trigonal Pd2ZrO6 in P-31m, +0.5% axial strain in the [1-100] direction by GGA-PBEsol (remark: without LO-TO splitting) → highest Γ-point phonon frequency 715 cm-1
monoclinic HgZn2AsI3 in Pm, under biaxial strain of +2.4% in the (010) plane by GGA-PBEsol (remark: without LO-TO splitting) → highest Γ-point phonon frequency 251 cm-1
β-CuPd, pressure: 4 GPa by GGA-PBEsol (remark: without LO-TO splitting) → highest Γ-point phonon frequency 233 cm-1
rhombohedral Zn2CaSeO6 in R3 by r2SCAN meta-GGA (remark: without LO-TO splitting) → highest Γ-point phonon frequency 720 cm-1
Ga6AlAsSb6 in Imm2, +0.5% uniaxial strain along [100] by HSE06 hybrid DFT (remark: without LO-TO splitting) → highest Γ-point phonon frequency 329 cm-1
CuAl2-type NiZr2, +2.25% axial strain in the [110] direction by EAM (force field) (remark: without LO-TO splitting) → highest Γ-point phonon frequency 263 cm-1
monoclinic Bi3Al2Ga3Sb2 in C2, (001) in-plane biaxial strain of +2.4%, no out-of-plane cell relaxation by GGA-PBEsol (remark: without LO-TO splitting) → highest Γ-point phonon frequency 274 cm-1
rhombohedral Ga2Zn6Ca3Sr in R3m by PET-OMat-S (machine-learned potential) (remark: without LO-TO splitting) → highest Γ-point phonon frequency 188 cm-1